rev-vdW-DF2 gives the band of the Si-H stretch of SiH2 bonded to two Si (the lower in wavenumber of 2 such; one mode per cell) at the reacting site before the step Cl* + H* → HCl(g) (with both atoms from the first of two neighbouring top atoms that aren't dimerised (SiH-Cl and SiH-H); each site atom also has an outer H) on Si(001)-2×1 with adsorbed H on all spectator sites (in-plane cell area of 2.4 nm²) a mean bond length ⟨r⟩ of the stretching bonds of 1.504 Å.
rev-vdW-DF2 predicts that the band of the Si-O stretch of O bonded to Hf and Si (mixed with the Hf-O stretch of O bonded to Hf and Si; one mode per cell) at the reacting site after the step O-H* + HfBr4 → O-HfBr3* + HBr on α-cristobalite SiO2(101) with 4.9 single silanols per nm² (1.6 nm² cell) (remark: the product may have lower forms) has a mean bond length ⟨r⟩ of the stretching bonds of 1.632 Å.